Simulation summary

Calculations on Mg2WRh3 (P4/mmm) with DFT (PBEsol) yield a density of states N(E) averaged over approximately EF ± 0.2 eV of 0.624 states/eV per atom, a free-carrier plasma energy averaged over all directions of 5.959 eV, a ħω_p,ab of 6.125 eV, a Drude plasma energy ħω_p along the c axis of 5.614 eV, an orientationally averaged ρλ figure of merit of 8.008 10⁻¹⁶ Ω m² and a ρ0λ within the basal plane of 7.576 10⁻¹⁶ Ω m².
With SG4, we obtain for tetragonal CaScSe2 (P4/mmm) (in the unit cell of CaYSe2) a density of states N(E) averaged over approximately EF ± 0.2 eV of 0.445 states/eV per atom and an avg. Fermi velocity vF of 5.297 10⁵ m/s.
With vdW-DF-cx, we obtain for C49-titanium disilicide a density of states N(E) averaged over approximately EF ± 0.2 eV of 0.267 states/eV per atom.
With DFT (PBEsol), we obtain for cubic YScZnIn (F-43m) a density of states N(E) averaged over approximately EF ± 0.2 eV of 0.781 states/eV per atom, an avg. Fermi velocity vF of 2.816 10⁵ m/s, a shear modulus (VRH average) of 35.13 GPa, an E_VRH of 90.58 GPa, a c11 of 93.17 GPa and a c12 of 60.82 GPa.
With hybrid DFT (HSE06), we obtain for tetragonal InGaAsSb (P4mm) ((001) in-plane biaxial strain of +1.5%, no out-of-plane cell relaxation) a density of states N(E) averaged over approximately EF ± 0.2 eV of 0.325 states/eV per atom, an avg. Fermi velocity vF of 8.860 10⁵ m/s, a strain energy of 4.229 meV atom⁻¹ and an average in-plane normal stress (+ tensile, − compressive) of 1.569 GPa.
With rMS-RPBEl, we obtain for Hf6N2O (P-31m) a density of states N(E) averaged over approximately EF ± 0.2 eV of 0.597 states/eV per atom.
Calculations on HfZrCN (R3m) with DFT (PBEsol) yield a density of states N(E) averaged over approximately EF ± 0.2 eV of 0.241 states/eV per atom, an avg. Fermi velocity vF of 8.536 10⁵ m/s, a free-carrier plasma energy averaged over all directions of 6.641 eV, a ħω_p,ab of 6.687 eV, a Drude plasma energy ħω_p along the c axis of 6.549 eV and an orientationally averaged ρλ figure of merit of 10.36 10⁻¹⁶ Ω m².
With DFT (r2SCAN), we obtain for orthorhombic Zr2Fe (Cmcm) a density of states N(E) averaged over approximately EF ± 0.2 eV of 0.875 states/eV per atom, a spin polarisation in the vicinity of the Fermi level of 2.35 % and a largest single-site spin moment (m_max) of 1.902 Bohr magnetons.
Calculations on inverse perovskite Sc3InN (-1.2% [110] uniaxial strain) with r²SCAN+SOC yield a density of states N(E) averaged over approximately EF ± 0.2 eV of 0.470 states/eV per atom, a strain energy of 1.717 meV atom⁻¹ and a σ (uniaxial, tension positive) of -2.648 GPa.
With HISS, we obtain for MgHf2Rh (P4mm) (at 6 GPa) a density of states N(E) averaged over approximately EF ± 0.2 eV of 0.372 states/eV per atom and an avg. Fermi velocity vF of 4.481 10⁵ m/s.
With hybrid DFT (HSE06), we obtain for PdB (Cmcm) (on the lattice of NiB) a density of states N(E) averaged over approximately EF ± 0.2 eV of 0.146 states/eV per atom.
With DFT (PBEsol), we obtain for trigonal Rh2Ga2Ge (P-3m1) (in the unit cell of Co2Ga2Ge) a density of states N(E) averaged over approximately EF ± 0.2 eV of 0.360 states/eV per atom.